Computed values

## MgY3N [Pm-3m, cubic], biaxially strained by -1.5% in the (001) plane
PET-OMAD-S (machine-learned potential) results
volume: 21.8 A^3/atom

## Ti2AgAl8 [P4/mmm, tetragonal]
EAM (force field) results
Voigt–Reuss–Hill shear modulus: 25.21 GPa
modulus of elasticity (Hill average): 67.68 GPa
C11: 94.63 GPa
C12: 59.53 GPa
C13: 60.43 GPa
C33: 93.93 GPa